First-principles data

Ca3ZnAl [Cmcm, No. 63] / r2SCAN, for the best-conducting or the mean polarisation (remark: above a zero of ε1 at 4.05 eV that is too damped to count) / ħω_p of the lowest plasmon (most conductive polarisation or polarisation average) 10.55 eV
Li5Ba3Cu2 [P4/mbm, No. 127] / r2SCAN, harmonic / min ω_opt(Γ) (r2SCAN, < 0 if imaginary) 38 cm⁻¹ / highest Γ-point phonon frequency without LO-TO splitting (r2SCAN) 384 cm⁻¹ / lowest cell-doubling phonon frequency (r2SCAN, negative if imaginary) 23 cm⁻¹ / frequency of the most unstable phonon mode from r2SCAN (negative, or 0 if all modes are stable) 0 cm⁻¹ / phonon cutoff frequency from r2SCAN 384 cm⁻¹ / ⟨ωph⟩ (r2SCAN) 153 cm⁻¹
Nb8In(310) [I4/mmm, No. 139] / r2SCAN / surface energy 2.1 J m-2
zirconium nitride fluoride [P2_1/c, No. 14] / r2SCAN+rVV10 / modulus of rigidity (G) 69 GPa / Young's modulus 181 GPa